Crystal & Case & Functional & Remark & EB(Mo 3d5/2) (EF = 0, calibrated to one experimental line) [eV] & Mo 3d5/2 binding energy shift relative to the substrate peak [eV] \\
\hline
adsorbate-free Mo (110) facet & surface Mo atom (bonded to 10 Mo, and to Si of the adsorbate; level with the adsorbate-free surface's top heavy atom; one of 2 alike) beside intact adsorbed SiF2, coverage 0.89 per nm² & RPBE ΔSCF on r2SCAN+rVV10 geometries & its lab check passed, but had no case like this & 227.56 & -0.34 \\